First-principles data

With rVV10, we obtain for TaNb2MoCo2 (Fmm2) a formation enthalpy of -0.15 eV atom⁻¹.
With TASK, we obtain for TiCr5 (C2/m) (-1.6% (010) biaxial strain) a density of states within about 0.2 eV of the Fermi energy of 0.592 states/eV per atom.
With GGA-PBEsol, we obtain for Nb4Pt (I4/m) a formation enthalpy of -0.27 eV atom⁻¹.
Calculations on ordered LiCl0.5Br0.5 (P-4m2) (pressurized to 1 GPa) with HSE yield a theoretical energy gap of 6.42 eV.
With LDA, we obtain for K2Mg2Si2O7 (P-31m) a theoretical Eg^dir of 5.335 eV.
Calculations on RbTaF3 (Pm-3m) (-1.5% (001) biaxial strain) with rMGGAC yield a density of states within about 0.2 eV of the Fermi energy of 1.056 states/eV per atom.
With r²SCAN, we obtain for La2SeSHF (P-6m2) (2 + 2 superlattice) an average ε∞ of 6.192, a polarization-averaged long-wavelength refractive index of 2.489 and a refractive index difference ne − no of -0.006.
With PET-OMAD-S+D3(BJ) (machine-learned potential), we obtain for ordered ZnS0.5Te0.5 (P-4m2) (uniaxial strain ε = +0.8% along [001]) an E_strain of 0.270 meV atom⁻¹ and a uniaxial stress σ (positive in tension) of 0.488 GPa.